We ran DFT (PBE) on the (010) surface of Ge2SiC3 [Cm] (9.6 Å film) and found that its ionisation energy is 4.62 eV.
We ran HSE06@PBE on the (110) facet of 3C-silicon carbide [#216] (10.8 Å slab, dangling bonds saturated with H) and found that its EA is 2.92 eV.
When a Ga_{Si} center (6-fold site) in Ge₂N₄Si [#160] (substitution level 1/4) is calculated with DFT-LDA (remark: doubtful), the total spin magnetic moment of the cell is 0.481 μB and the maximum site-projected spin moment is 0.064 μB.
We ran DFT (PBE) on the (001) facet of tetragonal dimanganese arsenide [#129] (film thickness 19.0 Å) and found that its magnetic moment is 1.71 μB per atom.
When the (110) surface of Heusler TiFe2Sn [Fm-3m] (8.4 Å film) is calculated with DFT-LDA, the DOS within ~0.2 eV of E_F is 1.035 states/eV per atom, the near-E_F spin polarization is -47.26 % and the maximum site-projected spin moment is 0.969 μB.
When a neutral O vacancy in α-cristobalite SiO2 [P41212] (24-atom cell, O-rich) is calculated with DFT-LDA, the formation enthalpy is 5.56 eV.
When ordered Si₀.₅Ge₀.₅ [#166] is calculated with HSE06@PBE, the calculated energy band gap is 0.95 eV. In the lab, Si0.5Ge0.5 (alloy, amorphous) shows an optical gap of 1.43 eV (film, hydrogenated a-Si,Ge:H, about 50 at.% Ge, magnetron sputtered, Tauc plot).
We ran DFT (PBEsol) on alpha-CeIr₂Si₂ and found that its formation energy per atom is -1.06 eV per atom.
When a neutral V_{Si} center in ordered Ge₀.₅Si₀.₅O₂ [#4] (24-atom supercell, elemental reference states) is calculated with SevenNet-0 (machine-learned potential), the formation enthalpy is 15.37 eV.
We ran DFT (PBEsol) on the (010) facet of ordered In₀.₆Al₀.₄P₀.₆As₀.₄ [#8] (film thickness 8.2 Å) and found that its surface energy γ is 0.70 J/m2.
We ran MACE-MPA-0 (machine-learned potential) on a neutral Vac_{V} center (next to 4 C and 2 N) in C₃NV₄ [#221] (32-atom supercell, elemental reference states) and found that its formation enthalpy is 3.57 eV.
When a neutral Fᵢ center in Cu₂O₄Zn [#70] (simulation box of 28 atoms) is calculated with PBE+D3(BJ), the total spin magnetic moment of the cell is 1 μB and the maximum site-projected spin moment is 0.343 μB.
When Cl₂CuNa [#156] is calculated with r²SCAN+D3(BJ), the atomic volume is 22.8 Å^3/atom.
We ran DFT (PBE) on the (11-20) facet of AlAs₂B [#160] (film thickness 9.3 Å) and found that its EA is 4.49 eV.
When FeNiP4 [P2/m] is calculated with DFT-LDA, the magnetic moment is 0.09 μB per atom.
When the (11-20) surface of MoRuN2 [P63/mmc] (4.3 Å film) is calculated with PW91, the workfunction is 4.22 eV.
We ran PET-MAD-S 1.6 (machine-learned potential) on B₂C₂La [#127] and found that its isotropic shear modulus μ (Hill approximation) is 94.86 GPa, its Young's modulus E in the Hill approximation is 230.9 GPa, its stiffness matrix element C11 is 339.1 GPa, its stiffness matrix element C12 is 151.3 GPa, its stiffness matrix element C13 is 43.60 GPa and its stiffness matrix element C33 is 176.9 GPa.
We ran DFT (PBEsol) on the (311) facet of gold (Au) (film thickness 6.2 Å) and found that its surface energy γ is 1.20 J/m2. Measurements on Au (fcc, Fm-3m) find a mean surface energy of 1.4 J/m² (solid surface tension).
When the (11-20) facet of C₂PbSi [#186] (film thickness 5.1 Å) is calculated with DFT (PBE), the surface energy γ is 0.78 J/m2.
When an Al_{Si} center (next to 5 Si and 5 W) in ordered W₀.₇₅Mo₀.₂₅Si₂ [#47] (substitution level 1/16) is calculated with r2SCAN meta-GGA, the DOS within ~0.4 eV of E_F is 0.162 states/eV per atom.
When a P_{S} center in MoS₂Se₂Ta [#187] (-3% biaxial strain in the (0001) plane (indexed on the ordered cell), 1 in 8) is calculated with rev-vdW-DF2 (remark: doubtful), the DOS within ~0.4 eV of E_F is 0.545 states/eV per atom.
When ordered Zr₀.₅Ti₀.₅Te₂ [#10] is calculated with PBE+D3(BJ), the atomic volume is 26.6 Å^3/atom.
When the (101) surface of CoSn2 [I4/mcm] (6.1 Å film) is calculated with DFT (PBEsol), the DOS within ~0.2 eV of E_F is 0.719 states/eV per atom.
When the (010) facet of lithium tantalate (LiTaO₃) [#63] (film thickness 11.3 Å) is calculated with PW91, the workfunction is 5.38 eV.